Calculated properties

Task: estimate the GGA-PBEsol result for substitutional copper on the platinum site (site 2 of 3) in AlZn₃Pt₄Sr₂ in #115 (25% Cu doping).
Answer: density of states within about 0.4 eV of the Fermi energy 0.416 states/eV per atom

Q: What does HISS give for a (100)-oriented film of Au₃SbBi₂ (film thickness ca. 14 Å, Miller–Bravais indices {11-20} in the hexagonal parent, As substitution at the outermost Bi positions) (remark: doubtful: this k-mesh is coarse for a metal)?
A: The work function is 5.06 eV.

Task: estimate the GGA-PBEsol result for a (100)-oriented surface of AlNiRhY₂ in #44 (film thickness 4.1 Å).
Answer: specific surface energy 1.44 J/m^2

Q: What does GGA-PBEsol give for Ni₃La₃Ge₂ in #63?
A: The V/N is 21.3 Å³/atom.